First-principles data

1. amorphous InGaZnO4 of low density (5.53 g/cm³), O atom (bonded to 1 Ga and 3 Zn; to 2 Ga and 2 Zn without the defect; 2.93 Å from the defect) at an O vacancy holding one H (charge -1; as H on metal; the missing O was bonded to 1 In and 2 Zn; nearest metals Zn at 1.2 Å, In at 1.9 Å, Zn at 2.1 Å, Ga at 3.1 Å and Zn at 3.7 Å): DFT (r2SCAN) (remark: not checked against measurements; a learned potential made the glass; metals trap two of the electrons, and in HSE06 such forms are almost never as stable as charge +1; includes a lasting rearrangement of the glass; without the cell's charged background, about 0.2 eV higher per unit of positive charge; with the core hole its sign may differ) initial-state ΔBE(O 1s) vs. the O mean in the defect-free film 0.34 eV, initial-state O 1s core-level binding energy shift relative to the same atom in the defect-free structure 0.27 eV